{"formula": "GaIBr", "sg": "No. 1", "xc": "r2SCAN+rVV10", "E_form [eV/atom]": -0.66}
{"formula": "Sn₃PtRu₂Mg₃", "sg": "No. 189", "xc": "DFT-r2SCAN", "E_form [eV/atom]": -0.31}
{"formula": "Al₂GeSe", "sg": "No. 122", "xc": "DFT-r2SCAN", "E_form [eV/atom]": -0.44}
{"formula": "Pt₃FeCa₂Ge₄", "sg": "No. 115", "xc": "DFT-r2SCAN", "E_form [eV/atom]": -0.70}